DFT results

1. CoGe2 (space group C2/m): PBEsol+DMFT highest long-lived on-site d-electron moment in the paramagnetic (PM) phase 0.101 μB, largest unscreened (instantaneous) d-shell local moment 1.370 μB, quasi-particle mass in units of the bare band mass 1.225